Calculated properties

monoclinic La3Al3N2O6 in Cm, uniaxial strain ∥ [001]: +1.2% by revPBE → calculated minimum vertical band gap 2.676 eV
rhombohedral YSc3GaN5 in R3m by MACE-MPA-0+D3(BJ) (machine-learned potential) (remark: without LO-TO splitting) → top zone-centre optical mode 630 cm-1
antifluorite lithium telluride in Fm-3m by MACE-MPA-0 (machine-learned potential) (remark: without LO-TO splitting) → top zone-centre optical mode 294 cm-1
tetragonal Mg6S3Se2Te in P4/mmm by SevenNet-l3i5 (machine-learned potential) → formation enthalpy -1.18 eV/atom